We ran r²SCAN with spin-orbit coupling in second variation on iron antimonate (space group I4_1md) and found that its orbital moment of the most magnetic atom in r2SCAN is 0.012 μB.
When NpCo2Ge2 (space group I4/mmm) is calculated with r2SCAN, the net moment is 0.00 μB/atom.
We ran r²SCAN+U+V on KNiCl3 (space group Pm-3m) (element: Ni) and found that its mean U by linear response in r2SCAN is 5.93 eV and its mean V to the ligands by linear response in r2SCAN is 0.40 eV.
We ran r²SCAN+rVV10 on magnesium hexafluorozirconate (space group R-3) and found that its energy of formation is -3.99 eV/atom.
We ran r²SCAN+rVV10 on La2HfC2 (space group P-3m1) and found that its density is 7.73 g/cm³, its energy above competing phases is 112 meV/atom, its cohesive energy is 6.58 eV/atom and its states at Fermi level is 0.45 per eV per atom.
When Fe4Co9 (space group R-3m) is calculated with PBE, the net moment is 1.99 μB/atom.
We ran HSE06 on platinum(II) iodide (space group Im-3m) and found that its calculated band gap is 0.82 eV.
We ran PBE on LaCu2In (space group Fm-3m) (no spin) and found that its energy of formation is -0.28 eV/atom.
We ran r2SCAN on RaYMn2O6 (space group Pmc2_1) and found that its density is 7.32 g/cm³, its energy above competing phases is 111 meV/atom, its cohesive energy is 5.60 eV/atom and its states at Fermi level is 0.12 per eV per atom.
When ScRuZn6 (space group Fm-3m) is calculated with PBE, the density is 7.38 g/cm³, the energy above competing phases is 134 meV/atom, the cohesive energy is 2.28 eV/atom and the states at Fermi level is 0.73 per eV per atom.
We ran r2SCAN on BaSi2S5 (space group I-42d) and found that its calculated least direct gap is 3.29 eV.
When Cu2ZnTiS4 (space group P-42m) is calculated with r2SCAN, the energy of formation is -0.82 eV/atom.
We ran PBE on HfMo2 (space group P6_3/mmc) and found that its bulk modulus is 195 GPa.
We ran r2SCAN on Li2CaMgC4N2 (space group Cm) (no spin) and found that its energy of formation is -0.41 eV/atom.
When LiAlH4 (space group P3121) is calculated with r2SCAN, the calculated least direct gap is 6.09 eV.
When NaSiBO4 (space group I-4) is calculated with PBE, the density is 2.70 g/cm³, the energy above competing phases is -4 meV/atom and the cohesive energy is 5.98 eV/atom.